1. low-density amorphous InGaZnO4 (5.24 g/cm³), O atom (of a hydroxyl; neighbours In at 2.20 Å (which has 6 O), In at 2.22 Å (6 O), In at 2.22 Å (6 O); H at 0.982 Å; 0.98 Å from the defect) at interstitial H (charge +1; as a hydroxyl; nearest metals Zn at 2.4 Å, Zn at 2.4 Å, In at 2.7 Å, In at 2.7 Å and In at 2.7 Å), 1 eV line broadening, absolute energy scale set by the measured peak of ZnO: LAK with a full core hole on r²SCAN geometries (remark: such values missed their lab check; a learned potential made the glass) photon energy at which the O K-edge absorption cross section first reaches 0.25 Mb 533.49 eV, O K-edge XAS centroid (528–548 eV) 539.54 eV, photon energy of the 1st of 2 absorption maxima at the oxygen K edge 535.6 eV, energy of the 2nd of 2 peaks in the O K-edge XANES 539.1 eV
2. amorphous Ga-Zn oxide (Ga:Zn = 1:5), O atom (of a hydroxyl; neighbours Zn at 1.98 Å (which has 4 O), Zn at 2.02 Å (4 O), Zn at 2.03 Å (4 O); H at 1.008 Å; 1.01 Å from the defect) at interstitial H (charge +1; as a hydroxyl; nearest metals Zn at 2.4 Å, Zn at 2.5 Å, Zn at 2.5 Å, Zn at 2.6 Å and Zn at 2.6 Å), 1 eV broadening, energy scale calibrated to ZnO's measured peak: r²SCAN with half a core hole (remark: such values missed their lab check; a learned potential made the glass) photon energy at which the O K-edge absorption cross section first reaches 0.25 Mb 533.70 eV, O K-edge XAS centroid (528–548 eV) 540.43 eV, photon energy of the 1st of 3 absorption maxima at the oxygen K edge 536.6 eV, energy of the 2nd of 3 peaks in the O K-edge XANES 540.3 eV, O K-edge XANES peak position (peak 3 of 3) 546.2 eV
3. amorphous indium-gallium oxide (2:1 In:Ga), O atom (neighbours Ga at 1.86 Å (which has 4 O), In at 2.10 Å (5 O), In at 2.14 Å (6 O)), pristine structure from quench run 8, 1 eV line broadening, absolute energy scale set by the measured peak of ZnO: LAK with a full core hole on r²SCAN geometries (remark: such values missed their lab check; a learned potential made the glass) photon energy at which the O K-edge absorption cross section first reaches 0.25 Mb 531.93 eV, O K-edge XAS centroid (528–548 eV) 538.31 eV, photon energy of the 1st of 2 absorption maxima at the oxygen K edge 534.1 eV, energy of the 2nd of 2 peaks in the O K-edge XANES 538.4 eV
4. amorphous gallium-zinc oxide (1:2 Ga:Zn), O atom (neighbours Zn at 1.86 Å (which has 4 O), Zn at 1.88 Å (4 O), Zn at 1.91 Å (4 O)), pristine structure from quench run 6, 1 eV line broadening, absolute energy scale set by the measured peak of ZnO: r²SCAN with half a core hole (remark: such values missed their lab check; a learned potential made the glass) photon energy at which the O K-edge absorption cross section first reaches 0.25 Mb 531.41 eV, O K-edge XAS centroid (528–548 eV) 538.84 eV, photon energy of the 1st of 2 absorption maxima at the oxygen K edge 536.2 eV, energy of the 2nd of 2 peaks in the O K-edge XANES 538.1 eV